| formula | system | functional | remark | result |
|---|---|---|---|---|
| tetragonal (P4mm) PbTiO3(001) sandwiched between SrO-terminated SrRuO3(001) electrodes under short-circuit conditions | 17 cation layers, TiO2-terminated, -2% biaxial strain, cubic perovskite SrRuO3 strained to match the film, abrupt interfaces, single domain, layers numbered from the interface the polarization points away from | r2SCAN+rVV10 | not checked against measurements | LDOS at EF (cation plane 1) 0.0036 per eV per cation; LDOS at EF (cation plane 2) 0.00035 per eV per cation; LDOS at EF (cation plane 3) 5.1e-05 per eV per cation; LDOS at EF (cation plane 4) 1e-05 per eV per cation; LDOS at EF (cation plane 5) 2e-06 per eV per cation; LDOS at EF (cation plane 6) 3.1e-07 per eV per cation |
| Cu(111)/wz-Al0.86Sc0.14N(0001)/Cu(111) heterostructure under short-circuit conditions | single-domain ordered alloy film of 8 cation planes, less abundant cation in zigzag chains, atomically sharp contacts to fcc copper strained to the film, first plane at the interface P points away from | r2SCAN+rVV10 | not checked against measurements | LDOS at EF (cation plane 1) 0.0075 per eV per cation; LDOS at EF (cation plane 2) 0.0016 per eV per cation; LDOS at EF (cation plane 3) 0.00016 per eV per cation; LDOS at EF (cation plane 4) 3.5e-05 per eV per cation; LDOS at EF (cation plane 5) 8.6e-05 per eV per cation; LDOS at EF (cation plane 6) 0.00054 per eV per cation |
| polar orthorhombic Hf0.5Zr0.5O2(001) thin film (space group Pca2_1) with silicon-terminated MoSi2(001) top and bottom electrodes shorted together | 8 cation planes thick, ordered alloy, tetragonal MoSi2 strained to fit the film, abrupt single-domain model, polarization counted from cubic fluorite, polarized from bottom to top, with one O moved from the film's outermost layer into the electrode at the bottom interface, one per 53 Å², neutral cell, planes counted from the interface that the polarization points away from | r2SCAN+rVV10 | not checked against measurements | LDOS at EF (cation plane 1) 0.034 per eV per cation; LDOS at EF (cation plane 2) 0.0012 per eV per cation; LDOS at EF (cation plane 3) 9.2e-05 per eV per cation; LDOS at EF (cation plane 4) 9.9e-06 per eV per cation; LDOS at EF (cation plane 5) 3.2e-05 per eV per cation; LDOS at EF (cation plane 6) 0.00037 per eV per cation |
| zero-bias MIM junction of FE Hf0.5Zr0.5O2(001) (Pca2_1) with W(110) on both sides | 8 cation planes thick, ordered alloy, bcc W strained to fit the film, abrupt single-domain model, polarization counted from cubic fluorite, with Y in place of all the outermost cations and 1/2 O removed for each outermost cation at its top interface, polarized toward the top interface, planes counted from the interface that the polarization points away from | r2SCAN+rVV10 | not checked against measurements | LDOS at EF (cation plane 1) 0.12 per eV per cation; LDOS at EF (cation plane 2) 0.0076 per eV per cation; LDOS at EF (cation plane 3) 0.00044 per eV per cation; LDOS at EF (cation plane 4) 4.5e-05 per eV per cation; LDOS at EF (cation plane 5) 7.1e-05 per eV per cation; LDOS at EF (cation plane 6) 0.00096 per eV per cation |
| polar orthorhombic Hf0.5Zr0.5O2(111) thin film (space group Pca2_1) with silicon-terminated CoSi2(111) top and bottom electrodes shorted together | 6 cation planes thick, ordered alloy, fluorite-type CoSi2 strained to fit the film, abrupt single-domain model, polarization counted from cubic fluorite, planes counted from the interface that the polarization points away from | r2SCAN+rVV10 | not checked against measurements | LDOS at EF (cation plane 1) 0.027 per eV per cation; LDOS at EF (cation plane 2) 0.0013 per eV per cation; LDOS at EF (cation plane 3) 8.5e-05 per eV per cation; LDOS at EF (cation plane 4) 0.00028 per eV per cation; LDOS at EF (cation plane 5) 0.0080 per eV per cation; LDOS at EF (cation plane 6) 0.11 per eV per cation |
| ferroelectric t-PbTiO3(001) (P4mm) between (001)-oriented platinum plates with no voltage across them | 17 cation planes thick, ending in TiO2, at -2% biaxial strain, fcc Pt strained to fit the film, abrupt single-domain model, planes counted from the interface that the polarization points away from | r2SCAN+rVV10 | not checked against measurements | LDOS at EF (cation plane 1) 0.034 per eV per cation; LDOS at EF (cation plane 2) 0.0024 per eV per cation; LDOS at EF (cation plane 3) 0.00043 per eV per cation; LDOS at EF (cation plane 4) 3.4e-05 per eV per cation; LDOS at EF (cation plane 5) 9.7e-06 per eV per cation; LDOS at EF (cation plane 6) 1.6e-06 per eV per cation |
| metal-ferroelectric-metal stack of (111)-oriented Pca2_1 Hf0.5Zr0.5O2 and Rh(111) electrodes at zero bias | tFE = 4 cation layers, ordered cations, fcc-Rh strained to the FE lattice, abrupt monodomain model, P vs. cubic fluorite, layer 1 at the interface P points away from | r2SCAN+rVV10 | not checked against measurements | LDOS at EF (cation plane 1) 0.050 per eV per cation; LDOS at EF (cation plane 2) 0.0032 per eV per cation; LDOS at EF (cation plane 3) 0.0044 per eV per cation; LDOS at EF (cation plane 4) 0.079 per eV per cation |
| a shorted capacitor of wurtzite AlN (0001) between O-ended IrO2(100) electrodes | 8 cation planes thick, rutile IrO2 strained to fit the film, single domain, planes counted from the interface that the polarization points away from | r2SCAN+rVV10 | not checked against measurements; an electrode reconstructed; an interface reacted | LDOS at EF (cation plane 1) 0.0089 per eV per cation; LDOS at EF (cation plane 2) 0.00060 per eV per cation; LDOS at EF (cation plane 3) 9.2e-05 per eV per cation; LDOS at EF (cation plane 4) 1.3e-05 per eV per cation; LDOS at EF (cation plane 5) 2.3e-05 per eV per cation; LDOS at EF (cation plane 6) 0.00020 per eV per cation |